First-principles data

CsVHP3O10 (C2/c, no. 15) was studied in r2SCAN+U, where its P 3p orbital occupancy per atom equals 1.0, its P 3p-band center vs. VBM (occupied states) equals -6.82 eV, its O 2p orbital occupancy per atom equals 4.9 and its O 2p-band center vs. VBM (occupied states) equals -4.47 eV.
CaMg2Au (Cmcm, no. 63) was studied in r2SCAN meta-GGA, where its Au 5d orbital occupancy per atom equals 9.8 and its Au 5d-band center vs. EF (occupied states) equals -5.08 eV.